## H interstitial near the Si(001) interface with Al2O3, 3.7 Å into the Si from interface 1, the upper (001) face of Si against Al2O3, bonded to 2 Si at charge +1, bonded to 1 Si at charge -1
HISS results
remark: one site in one model; its depth differs with its charge; the same calculation in HSE06 missed its lab check
transition level above valence band of Si (+1/0): 1.00 eV

## O_i near the interfaces of the HfO2/SiO2/Si(110) stack, amorphous SiO2 side, 0.7 Å from Si/SiO2 interface 1 at the upper Si(110) face, 0 charge state bonded to 2 Si, -2 state to 2 Si
DFT (r2SCAN) results
remark: one site in one model; one charge is only metastable; its rebonding leaves an atom further out short of a bond; the defect moves or rebonds away from this site; its depth differs with its charge; the same calculation in HSE06 missed its lab check
transition level above valence band of Si (0/-1): 3.66 eV
transition level above valence band of Si (0/-2): 2.26 eV

## P_Si–H complex near the SiO2/Si(001) interface (model 3), 0.3 Å on the silicon side of interface no. 1
hybrid DFT (HSE06) results
remark: one site in one model; one charge is only metastable; the passivant doesn't stay bonded at the defect; this method missed its lab check
transition level above valence band of Si (+2/+1): -0.23 eV
transition level above valence band of Si (+2/0): -0.48 eV
transition level above valence band of Si (+1/0): -0.73 eV

## V_O near the interfaces of a ZrO2/SiO2 bilayer on Si(001), 4.7 Å into the amorphous ZrO2 from interface 3, the second SiO2/ZrO2 interface, bonded to 3 zirconium atoms
TASK results
remark: one site in one model; one charge is only metastable; the defect moves or rebonds away from this site; a lower structure may be missing; the same calculation in HSE06 missed its lab check
transition level above valence band of Si (+2/+1): 2.10 eV

## N on Si's site near the interface of HfO2 on Si(001), 2.1 Å into the Si from interface 1, the upper (001) face of Si against HfO2
TASK results
remark: one site in one model; includes a wider rearrangement of the stack; the same calculation in HSE06 missed its lab check
transition level above valence band of Si (0/-1): 0.56 eV

## complex of one oxygen vacancy and 2 hydrogen atoms near the interface of Si4O5N2 on Si(001), d_int = 4.7 Å (in a-Si4O5N2, from interface #1)
DFT (r2SCAN) results
remark: one site in one model; one charge is only metastable; the passivant doesn't stay bonded at the defect; its depth differs with its charge; the same calculation in HSE06 missed its lab check
transition level above valence band of Si (+1/0): -4.08 eV

## Si vacancy defect near the (001) Si/Si2N2O interface, 9.0 Å into Si from interface 2, 4-fold Si-coordinated site
DFT (r2SCAN) results
remark: one site in one model; the defect moves or rebonds away from this site; a broken-symmetry spin state; the same calculation in HSE06 missed its lab check
transition level above valence band of Si (0/-1): 0.42 eV

## H interstitial near the Si(001) interface with Si3N4, site in a-Si3N4 at 0.4 Å from interface no. 1, bound to 1 N in the +1 state and to 1 Si in the -1 state
HISS results
remark: one site in one model; a metastable level in HSE06; its rebonding leaves an atom further out short of a bond; the same calculation in HSE06 missed its lab check
transition level above valence band of Si (0/-1): 0.65 eV